First-principles data

Mo substituting for one Si atom at a depth of 1.4 Å in Si-terminated RhSi(011) (MnP structure), axis convention b < a < c by RPBE on rescaled rev-vdW-DF2 geometries (remark: the same calculation in rev-vdW-DF2 missed its lab check on pure metals; a whole plane shifted sideways, so it may depend on the slab's size; reference state: a whole plane shifted sideways, so it may depend on the slab's size) → segregation energy (from the like site 4.2 Å deep, negative if this site is favored) -0.17 eV
gaseous SiMe(SH)⁻, doublet, anion of: methyl(sulfanyl)silicon by ωB97X-D3(BJ) → Si-C distance 1.950 Å, Si-S distance 2.269 Å, C-Si-S angle 92 degrees
three-Ga-backed As dangling-bond trap near the HfO2-on-GaAs(110) interface, 1.2 Å into the GaAs from interface 2, the lower (110) face of GaAs against HfO2, total charge 0, reaction: As• + H2 → As-H + H by RPBE (remark: one path at one site in one model; the released atom ends up bonded, not free; not checked against measurements) → energy of the initial state relative to the neutral dangling bond alone and H2 in the gas 0.81 eV, energy of the transition state relative to the neutral dangling bond alone and H2 in the gas 1.46 eV, energy of the final state relative to the neutral dangling bond alone and H2 in the gas 0.91 eV, reaction energy from separated reactants to separated products 1.89 eV
adsorbate-free Ru (0001) facet, surface Ru atom (bonded to H and 9 Ru; level with the adsorbate-free surface's top heavy atom; one of 2 alike) beside reacted MeCHO (split into C2H3O (on Ru) and H (on Ru)), adsorbed at a surface density of 0.99 × 10¹⁴ per cm² by r2SCAN ΔSCF on r2SCAN+rVV10 geometries (remark: other products may be lower) → core-level Ru 3d5/2 binding energy (from the Fermi level, calibrated to one measured line) 279.61 eV, core-level Ru 3d5/2 binding-energy shift (relative to the substrate's own line) -0.38 eV, initial-state part of the Ru 3d5/2 shift (relative to the substrate's own line) -0.30 eV, final-state (screening) part of the Ru 3d5/2 shift (relative to the substrate's own line) -0.08 eV
amorphous InGaO_x (In/Ga = 1/2), O atom (bonded to 2 In and 2 Ga; 2.41 Å from the defect) at an O vacancy holding one H (charge -1; as H on metal; the missing O was bonded to 2 In and 1 Ga; nearest metals Ga at 1.5 Å, In at 2.0 Å, In at 2.4 Å, Ga at 3.0 Å and Ga at 3.4 Å) by DFT (r2SCAN) (remark: not checked against measurements; a learned potential made the glass; metals trap two of the electrons, and in HSE06 such forms are almost never as stable as charge +1; without the cell's charged background, about 0.2 eV higher per unit of positive charge; with the core hole its sign may differ) → initial-state O 1s binding-energy shift (relative to its element's mean in the defect-free film) -0.29 eV, initial-state O 1s binding-energy shift (relative to the same atom without the defect) -0.16 eV
bare (110) face of molybdenum, reaction MoCl5 → MoCl4* + Cl* at a full inhibitor layer of acetone (bound by acetone → C3H5O* + ½ H2; 4.6 per nm²), surface cell area 1.54 nm² by r2SCAN+rVV10 (remark: not checked against measurements; from a constrained structure, not a true saddle; the inhibitors move aside, over an unknown barrier) → transition-state energy (relative to the separated reactants) -1.50 eV
amorphous SiO2 with a surface OH density of 4.1 nm⁻², band of the O-H stretch of weakly hydrogen-bonded OH bonded to Si (one mode per cell) at the reacting site after the step O-H* + SiCl4 → O-SiCl3* + HCl, 1.5 nm² surface cell by DFT (PBEsol) (remark: one small patch, and a learned potential made the glass; the product may have lower forms) → mean length of the stretching bonds 0.981 Å
cubic platinum (space group Fm-3m), pure shear stress on the (110) plane in the [001] direction by DFT (r2SCAN) (remark: not checked against measurements; a lower, probably false magnetic state was set aside; approximate; only a few wavevectors were tested) → true stress at the first instability (an elastic one) 2.63 GPa, engineering shear strain at the first instability 5.4 %
Si2ON2 (space group Cmc21), Pt on Si's site by hybrid DFT (HSE06) → distance from the Pt atom to its nearest neighbour, N (charge -2) 1.98 Å, displacement of the Pt atom from the lattice site (charge -2) 0.59 Å, distance from the Pt atom to its nearest neighbour, N (charge -3) 2.02 Å, displacement of the Pt atom from the lattice site (charge -3) 0.72 Å, distance from the Pt atom to its nearest neighbour, O (charge -4) 2.04 Å, displacement of the Pt atom from the lattice site (charge -4) 0.82 Å
amorphous InGaZnO4 of low density (5.24 g/cm³), O atom (bonded to 1 In, 1 Ga and 1 Zn; 2.70 Å from the defect) at an O vacancy holding two H (charge +2; as one H on metal and a hydroxyl; the missing O was bonded to 2 Ga and 2 Zn; nearest metals Ga at 1.8 Å, Ga at 1.9 Å, Zn at 2.6 Å, Zn at 3.4 Å and Zn at 3.6 Å) by LAK on r2SCAN geometries (remark: such values missed their lab check; a learned potential made the glass; includes a lasting rearrangement of the glass) → quadrupole coupling C_Q of ¹⁷O 4.74 MHz
bare (111) face of copper, reaction RuCp2 → C10H9Ru* + H* (by C-H scission; RuCp2 = bis(cyclopentadienyl)ruthenium) at a full inhibitor layer of 3-hexyne (bound by hexyne → C6H9* + ½ H2; 2.7 per nm²), surface cell area 1.48 nm² by r2SCAN+rVV10 (remark: not checked against measurements; an unconfirmed saddle; the inhibitors move aside, over an unknown barrier) → transition-state energy (relative to the separated reactants) 1.31 eV, activation barrier (from the adsorbed state) 1.92 eV, shift of the transition-state energy by the inhibitor (inhibited less uninhibited surface, each at its best site) 1.09 eV
germanium, V_Ge-C_Ge complex, M_tot = 2 μ_B at q = -2, M_tot = 1 μ_B at q = -3 by HISS (remark: the spin is unsure; this method missed its lab check) → transition level above valence band (-2/-3) 0.83 eV, transition level below conduction band (-2/-3) 0.23 eV
clean AlN(10-10), reaction Si (adatom) + Al (top layer) → Si (top layer) + Al (adatom) (an adatom's exchange into the top layer), 1.23 nm² cell by transition-state theory on RPBE//r2SCAN+rVV10 (remark: not checked against measurements) → log10 of the rate constant of crossing the barrier in s⁻¹ (1100 °C) 6.8, log10 of the rate constant of crossing the barrier in s⁻¹ (1350 °C) 7.7, log10 of the rate constant of crossing the barrier in s⁻¹ (1600 °C) 8.4
amorphous InGaZnO_x (In/Ga/Zn molar ratio 1/3/2), Ga atom (bonded to 5 O; 3.13 Å from the defect) at interstitial H (charge -1; as a hydroxyl; nearest metals Zn at 2.4 Å, Zn at 2.5 Å, Zn at 2.8 Å, In at 2.9 Å and Ga at 2.9 Å) by DFT (r2SCAN) (remark: not checked against measurements; a learned potential made the glass; metals trap two of the electrons, and in HSE06 such forms are almost never as stable as charge +1; without the cell's charged background, about 0.2 eV higher per unit of positive charge; with the core hole its sign may differ) → initial-state Ga 1s binding-energy shift (relative to its element's mean in the defect-free film) -0.05 eV, initial-state Ga 1s binding-energy shift (relative to the same atom without the defect) -0.03 eV
a-Si3N4 with 4.3 NH2/nm² and 4.3 NH/nm², reaction [C2H3O2]* + RuCp2 → C5H5* + [C2H3O2]Ru(C5H5) (RuCp2 = bis(cyclopentadienyl)ruthenium) at a full inhibitor layer of acetic acid (bound by AcOH + NH2* → C2H3O2* + NH3; 4.3 per nm²), cell footprint 1.16 nm², gas pressure set to 10 Pa by transition-state theory on HSE06-D3(BJ)//r2SCAN+rVV10 (remark: not checked against measurements; from a constrained structure, not a true saddle; its edge-sharing tetrahedra may be unusually reactive; one patch of a glass that a learned potential made; the slab has a lower form; with estimated vibrations) → log10 of the rate constant of the reaction from the adsorbed state in s⁻¹ (250 °C) -36.4
the gas-phase ion-pair formation e⁻ + MoO2S → MoO2⁺ + S⁻ + e⁻ by PBE0-D3(BJ)//ωB97X-D3(BJ) (remark: not checked against measurements) → thermochemical threshold energy at 0 K 10.76 eV
the gas-phase dissociation TaFCl2⁺ → TaCl2 + F⁺ by ωB97M-V//ωB97X-D3(BJ) (remark: not checked against measurements; a ground state's spin is unsure) → dissociation energy at 0 K 16.12 eV
HfZrO4 (space group Pc), interstitial Li, an ordered alloy, in the lowest form on its migration path by hybrid DFT (HSE06) (remark: a rival form or path lies close; not checked against measurements) → lowest principal value of the elastic dipole (positive if it expands the crystal) (charge +1, Fermi level at the valence band top) 2.9 eV, middle principal value of the elastic dipole (positive if it expands the crystal) (charge +1, Fermi level at the valence band top) 4.5 eV, highest principal value of the elastic dipole (positive if it expands the crystal) (charge +1, Fermi level at the valence band top) 11.7 eV
phosphorus-doped oxide (PSG) with 1 P per 8 Si (Si32P4O74 cell), reaction Si-O + HBr → Si-Br + H-O of one molecule with one Si-O bond, transition state for attack on a representative 1.61 Å Si–O bond, attacked Si coordinated by 4 O, leaving O by 2 Si at 162° to that bond by r2SCAN+rVV10 (remark: the glass is a bond-switching model; the attacked bond doesn't fully break) → Bader charge of the attacked Si 3.16 e, Bader charge of the leaving O -1.50 e, Bader charge of the molecule's Br -0.68 e, Bader charge of the transferred H 0.67 e
HF-mediated hydrolytic cleavage of the Si–F bond of Si(OH)2F-F in water, 1 M etchant, 3 more waters treated explicitly, associative channel by ωB97M-V/SMD//B3LYP-D4 (remark: this method missed its lab check; the change with temperature is unreliable) → Gibbs energy barrier at 80 °C (largest rise from the reactants or any minimum reached first) 67.9 kJ/mol, log10 of the Eyring rate per bond in s⁻¹ (80 °C, 1 mol/L of etchant) 2.8
uncovered W(100) substrate, one impact of a neutral 8 eV He atom, incident along the normal, on a line that passes 1.45 Å from W at the top and 1.35 Å from W 1.5 Å below the top, slab at 0 K, at the moment of the greatest force on the projectile by DFT (r2SCAN) (remark: not checked against measurements; one trajectory, not a mean) → potential energy (relative to the slab at rest and the projectile far away) 3.20 eV
a-SiOₓ (x = 1.75, Si40O70 model), reaction Si-Si + H2O → Si-OH + H-Si of one molecule with one Si-Si bond, at one 2.29 Å bond picked for a low transition state and as typical, with the attacked Si bonded to 3 O and 1 Si, and the leaving Si to 3 O and 1 Si at angles of 100°, 109° and 120° to the bond by transition-state theory on r2SCAN+rVV10 (remark: not checked against measurements; the glass is a bond-switching model; other bonds change too; no tunnelling or back reaction) → log10 of the prefactor in s⁻¹ (including the zero-point term, 25 °C) 15.1, log10 of the rate constant in s⁻¹ (once the molecule is beside the bond, 400 °C) 2.9, log10 of the rate per bond in s⁻¹ (in equilibrium with the gas at 1 bar, 400 °C) -7.4, log10 of the prefactor in s⁻¹ (including the zero-point term, 400 °C) 13.9, log10 of the rate constant in s⁻¹ (once the molecule is beside the bond, 900 °C) 7.2, log10 of the rate per bond in s⁻¹ (in equilibrium with the gas at 1 bar, 900 °C) -2.1
SiO2/Si0.5Ge0.5(001) strained to Si, Si atom (bonded to 4 O at 1.62 to 1.63 Å; 4.1 Å into the amorphous SiO2 from the interface) in a stack by PBEsol ΔSCF on HSE06 geometries (remark: atoms' shifts narrowly missed their lab check; one small model of the interface; the alloy is an ordered stand-in; the frozen core made Si's shifts 12% too large in test molecules; includes this model's interface dipole) → core-level Si 2p binding-energy shift (relative to the mean line inside the Si0.5Ge0.5) 4.11 eV, initial-state part of the Si 2p shift (relative to the mean line inside the Si0.5Ge0.5) 1.75 eV, final-state (screening) part of the Si 2p shift (relative to the mean line inside the Si0.5Ge0.5) 2.36 eV
substitutional Ni at a site 4.7 Å below the Al(111) surface by rev-vdW-DF2 (remark: this method missed its lab check on pure metals) → substitution energy (Ni taken from ferromagnetic solid Ni, Al returned to solid Al) -0.71 eV
•Ga≡N3 defect near the interface of SiO2 on polar-face GaN, SiO2/GaN interface 1, gallium-polar (0001) orientation of the GaN, 0.7 Å into the GaN by TASK (remark: one site in one model; one charge is only metastable; the same calculation in HSE06 failed its lab check on Si and SiC) → transition level above valence band of GaN (0/-1) 3.53 eV
amorphous InGaZnO_x (In/Ga/Zn molar ratio 4/1/1), O atom (bonded to 1 In, 1 Ga and 1 Zn at 1.83 to 2.10 Å), defect-free quenched configuration #3 by LAK on r2SCAN geometries (remark: such values missed their lab check; a learned potential made the glass) → quadrupole coupling C_Q of ¹⁷O 4.45 MHz
hydroxylated (-111) face of monoclinic-phase HfO2 with singly coordinated OH at 2.3 nm⁻² and bridging OH at 2.3 nm⁻², band of the torsion of OH bonded to Hf (mixed with the Hf-O stretch of OH bonded to Hf; one mode per cell) at the reacting site before the step OH* + aniline → NHPh* + H2O, 1.3 nm² surface cell by r2SCAN+rVV10 (remark: not checked against measurements) → infrared intensity (per cell, field normal to the surface) 61 km/mol
elemental silicon, point defect As_i, M_tot = 0 μ_B at q = +1, M_tot = 1 μ_B at q = 0 by DFT (r2SCAN) → mass-weighted displacement ΔQ between the charge states (+1/0) 6.91 amu^½ Å, largest displacement of an atom between the charge states (+1/0) 0.66 Å
gaseous CoCp(CO)2⁻, doublet, anion of: dicarbonyl(cyclopentadienyl)cobalt by ωB97X-D3(BJ) → Hirshfeld charge on the Co atom -0.05 e, Hirshfeld charge on the cyclopentadienyl ligand -0.46 e, Hirshfeld charge on each carbonyl ligand -0.24 e, Hirshfeld spin population on the Co atom 1.21, Hirshfeld spin population on the cyclopentadienyl ligand 0.15, Hirshfeld spin population on each carbonyl ligand -0.18
CuAu-ordered Ga0.5Al0.5As, point defect W_Ga, ordered alloy by DD-RSH-CAM (remark: spin-orbit coupling matters here, and is left out; less sure for a partly filled d or f shell) → transition level above valence band (+1/0) 1.21 eV, transition level below conduction band (+1/0) 0.82 eV, transition level above valence band (0/-1) 1.78 eV, transition level below conduction band (0/-1) 0.25 eV
w-Al0.67Sc0.33N:Ga with Ga at 16.7% of cation sites, stress-free, Al24Sc16Ga8N48 SQS supercell, one configuration, monodomain by DFT (r2SCAN) (remark: not checked against measurements) → elastic constant C11 305 GPa, elastic constant C12 146 GPa, elastic constant C13 128 GPa, elastic constant C33 220 GPa, elastic constant C44 96 GPa
gaseous Ga(GeH3)Cl2, name: dichloro(germyl)gallium by ωB97M-V without VV10//ωB97X-D3(BJ) (remark: not checked against measurements) → mean static electronic polarizability 13.8 Å³